Compound & Symmetry & System & Functional & Remark & Density of states within about 0.4 eV of the Fermi level [states/eV per atom] & Spin polarisation near the Fermi level [%] \\
\hline
Sr2HfRuO6 & I4/m & F substituting for O (6-fold site), 16.7% F & WC & doubtful & 0.289 & -63.62 \\